{"compound": "FePt2Ni", "space_group": "P4/mmm", "system": "+0.75% biaxial strain in the (001) plane", "method": "rMS-RPBEl", "V/N [Å3/atom]": 13.4}
{"compound": "fcc nickel", "system": "+0.5% biaxial strain in the (110) plane", "expt.": "unstrained Ni (cubic close-packed, Fm-3m): density = 8.902 g/cm³ (298 K)", "method": "GGA-PBEsol", "theoretical density [g/cc]": 9.341, "avg. NN distance r_NN [Å]": 2.439, "shortest Ni–neighbor distance in the first coordination shell [Å]": 2.439, "maximum distance from Ni to its first-shell neighbors [Å]": 2.460, "perpendicular strain ε_⊥ along the (110) normal [%]": -0.354}
{"compound": "Zn7S5SeTe", "space_group": "R3m", "method": "optPBE-vdW", "calculated lowest direct bandgap [eV]": 0.199}
{"compound": "FePtCu2", "space_group": "I-4m2", "method": "MACE-MPA-0 (machine-learned potential)", "Voigt–Reuss–Hill shear modulus [GPa]": 62.88, "aggregate Young's modulus Y (VRH) [GPa]": 168.8, "stiffness matrix element C11 [GPa]": 228.5, "stiffness matrix element C12 [GPa]": 145.6, "stiffness matrix element C13 [GPa]": 158.5, "stiffness matrix element C33 [GPa]": 222.7}